DFT results

Ba3Pd6P3SbAs2 (Cm) | PBE (remark: doubtful: it includes the strain energy of another functional's geometry) | mixing energy relative to BaPd2PAs and BaPd2PSb in the P4mm structure: 4.984 meV atom⁻¹
ordered BaPd2PSb0.5As0.5 (I4mm) | optB86b-vdW (remark: doubtful: it includes the strain energy of another functional's geometry) | mixing energy relative to BaPd2PAs and BaPd2PSb in the P4mm structure: 9.155 meV atom⁻¹